Simulation summary

At the PET-OMat-S (machine-learned potential) level, IrRhCoCu [P3m1] shows a frequency of the lowest Γ-point optical mode (negative values denote imaginary frequencies) of 78.29 cm^-1.
According to DFT-PBEsol, Pt5PdZn4 [P4/mmm] has a frequency of the lowest Γ-point optical mode (negative values denote imaginary frequencies) of 42.31 cm^-1.
According to PET-OMat-S (machine-learned potential), Ba2NiP [R3m] has a frequency of the lowest Γ-point optical mode (negative values denote imaginary frequencies) of 56.07 cm^-1.
At the DFT-PBEsol level, Mg4Pd5Bi [P4/mmm] shows a frequency of the lowest Γ-point optical mode (negative values denote imaginary frequencies) of 46.25 cm^-1.